Simulation summary

r2SCAN run on Al4NAsBiSb (Pm) (remark: doubtful: the cells may differ in a second way, such as a distortion that only some of them made, so their differences needn't come from the stated change) finished: mean N–neighbor distance (4 nearest neighbors) = 1.977 angstrom
r2SCAN run on InGa4P2N2Sb (Imm2) finished: mean N–neighbor distance (4 nearest neighbors) = 2.081 angstrom